DFT-PBE run on Mn3ZnC (space group #221), spins alternating (111) planes (remark: doubtful: it includes the strain energy of another functional's geometry) finished: energy relative to the ferromagnetic start = 33.65 meV per Mn atom
PET-OMat-S (machine-learned potential) run on RuCoNi2Si8 (space group Cm) (remark: without LO-TO splitting) finished: highest zone-center phonon frequency = 372 cm-1